| crystal | case | functional | remark | reaction energy (each species adsorbed separately) [eV] |
|---|---|---|---|---|
| H$_{2}$* dissociation to 2 H* on PF$_{3}$/Mo(110) at a coverage of 3.6 PF$_{3}$/nm² | slab area 1.12 × 10⁻¹⁴ cm² per cell | RPBE//rev-vdW-DF2 | not checked against measurements; it may split as it lands | -0.59 |